Computed values

[rev-vdW-DF2] SiH3 adsorbed at Co/Si-terminated CoSi(100) with 0.6 nm⁻² of pre-adsorbed iPr-dad, 1.56 nm² cell, iPr-dad: 1,4-diisopropyl-1,4-diazabutadiene: net Bader charge of the adsorbate = 0.01 e, Δφ on adsorption = 0.03 eV, highest adsorbate normal-mode frequency (harmonic approximation) = 2075 cm-1
[rev-vdW-DF2] SiH2I* on Si-terminated IrSi(011) (b < a < c) at a preadsorbed Ir coverage of 19.1 nm⁻², 1.57 nm² cell (remark: the surface itself rearranges; an adsorbed state may be short-lived): net Bader charge of the adsorbate = 0.74 e, Δφ on adsorption = -0.40 eV, highest adsorbate normal-mode frequency (harmonic approximation) = 2142 cm-1
[rev-vdW-DF2] adsorbed (CH3)3CNH2 on Rh(111) with preadsorbed CH2CHCH2 at 3.0 per nm², 1.01 nm² cell (remark: the layer rearranges into a higher form than its reference, and a lower one may exist): net Bader charge of the adsorbate = 0.13 e, Δφ on adsorption = -0.60 eV, highest adsorbate normal-mode frequency (harmonic approximation) = 3389 cm-1
[r2SCAN+rVV10] Ru(EtCp)2 adsorbed on bare β-Si3N4(0001), coverage 0.67 per nm², intact (remark: partly dissociated, with a bond stretched by over 18%; the surface is metastable, as it has a lower form): net Bader charge of the adsorbate = 0.14 e, vacuum energy level shift on adsorption = -1.60 eV
[rev-vdW-DF2] Rh(CH2CHCH2)(CO)2 adsorbed on the Rh-precovered (15.8 nm⁻²), Al/Rh-terminated (110) surface of RhAl, 1.01 nm² cell (remark: it may split as it lands): net Bader charge of the adsorbate = -0.27 e, Δφ on adsorption = -0.31 eV, highest adsorbate normal-mode frequency (harmonic approximation) = 3114 cm-1
[r2SCAN+rVV10] SF6/In0.5Ga0.5As(110), clean surface, coverage 0.69 per nm², intact (remark: the alloy is an ordered stand-in; at best metastable, as a reacted form is lower in r2SCAN+rVV10): net Bader charge of the adsorbate = -0.06 e, vacuum energy level shift on adsorption = -0.16 eV
[r2SCAN+rVV10] NO adsorbed on bare θ-TaN(0001), ending in Ta, coverage 1.12 per nm², intact (remark: the surface is metastable, as it has a lower form; at best metastable, as a reacted form is lower in r2SCAN+rVV10): net Bader charge of the adsorbate = -1.57 e, ΔΦ = -0.06 eV, absolute Hirshfeld spin moment of the adsorbate = 0.00 Bohr magnetons
[rev-vdW-DF2] Al(CH3)2Cl2 on Al/Cu-terminated θ-CuAl2(101): net Bader charge of the adsorbate = -0.92 e, work function change upon adsorption at one adsorbate per 1.41 nm² = -0.10 eV, highest adsorbate normal-mode frequency (harmonic approximation) = 3015 cm-1
[rev-vdW-DF2] SiH3SiHSiH3 on the Ni/Si-terminated (111) surface of NiSi at an initial PF3 coverage of 2.6 nm⁻², 1.16 nm² cell: net Bader charge of the adsorbate = 0.14 e, Δφ on adsorption = -0.10 eV, highest adsorbate normal-mode frequency (harmonic approximation) = 2198 cm-1
[rev-vdW-DF2] SiH3SiH2SiH2 adsorbed on the Si-terminated (111) face of CoSi2 after preadsorption of 1.8 PF3 species per nm², 1.12 nm² cell: net Bader charge of the adsorbate = -0.07 e, Δφ on adsorption = -0.39 eV, highest adsorbate normal-mode frequency (harmonic approximation) = 2182 cm-1
[r2SCAN+rVV10] SiMe3(NMe2) adsorbed on bare tetragonal SrTiO3(001), SrO-ended, coverage 0.83 per nm², intact (remark: the real surface's reconstruction is left out): net Bader charge of the adsorbate = -0.06 e, vacuum energy level shift on adsorption = -0.15 eV
[rev-vdW-DF2] H2 on the Al/Ir-terminated (110) surface of IrAl at an initial N(CH3)2 coverage of 2.9 nm⁻², 1.02 nm² cell: net Bader charge of the adsorbate = -0.02 e, Δφ on adsorption = 0.01 eV, highest adsorbate normal-mode frequency (harmonic approximation) = 4240 cm-1